1. an O vacancy near the interface of orthorhombic HfO2(100) on amorphous SiO2, 0.6 Å into the amorphous SiO2 from interface 1, at a site bonded to 1 Hf + 1 Si: DFT-HSE06 (remark: one site in one model; a metastable level; this method missed its lab check) thermodynamic transition level ε(+1/0) relative to the valence band maximum of amorphous SiO₂ 3.31 eV, trap depth below the conduction band of amorphous SiO₂, +1/0 transition 4.16 eV, trap energy above the o-HfO₂ valence band maximum, 0/-1 transition 5.63 eV, ε(0/-1) below the CBM of orthorhombic HfO₂ 0.40 eV, thermodynamic transition level ε(0/-1) relative to the valence band maximum of amorphous SiO₂ 6.18 eV, trap depth below the conduction band of amorphous SiO₂, 0/-1 transition 1.29 eV
2. an O vacancy near the interface of amorphous La2O3 on amorphous SiO2, 4.6 Å into the amorphous SiO2 from interface 2, at a site bonded to 2 Si: DFT-HSE06 (remark: one site in one model; a metastable level; this method missed its lab check) thermodynamic transition level ε(-1/-2) relative to the valence band maximum of amorphous SiO₂ 6.64 eV, trap depth below the conduction band of amorphous SiO₂, -1/-2 transition 0.83 eV